Crystal	Space group	Theory	Minimum direct band gap (evGW0) [eV]	experiment
As4 Ga2 Ge1 Hg1	I-42m	evGW0 from r2SCAN	0.50	-
B3 beryllium selenide	-	evGW0 from r2SCAN	6.20	smallest direct gap 5.5 eV (zincblende, direct gap at zone centre)